First-principles data

compound  case  functional  remark  O 1s BE (vs. E_vac of the adsorbate-free surface, one-point calibration to experiment) [eV]  O 1s binding energy shift relative to the substrate peak [eV]
clean α-Al2O3(1-102)  surface O atom (bonded to H and 3 Al; donating an H bond to S; 0.1 Å above the adsorbate-free surface's top heavy atom) beside reacted H2S (split into SH (on Al) and H (on O)), coverage 0.82 per nm²  PBEsol ΔSCF on r2SCAN+rVV10 geometries  its lab check passed, but had no case like this; other products may be lower  537.49  1.37
CH3-functionalized α-cristobalite SiO2(101) with 4.9 Si–CH3 sites/nm²  O atom (in O4Ru; bonded to Ru, and to C of the surface) of reacted RuO4 (turned into CH3O4Ru (with CH3 from the slab, on Si)), coverage 0.61 per nm²  PBEsol ΔSCF on r2SCAN+rVV10 geometries  its lab check passed, but had no case like this; other products may be lower; less sure, as electrons probably drifted into a level that the hole pulls down  537.75  0.95